Simulation summary

When an O atom (bonded to 2 In and 2 Ga at 1.86 to 2.34 Å) in non-crystalline InGaZnO4 (quenched sample no. 5, free of defects) is calculated with HSE06 on r2SCAN geometries (remark: such values missed their lab check; a learned potential made the glass), the NQCC C_Q for ¹⁷O is 3.36 MHz.